Computed values

Formula	Space group	Method	Remark	ΔE_mix vs. P-43m Cu4OS and P-43m Cu4OSe [meV/atom]
Cu8O2SeS	F-43m, no. 216	HSE06	doubtful: it includes the strain energy of another functional's geometry	7.228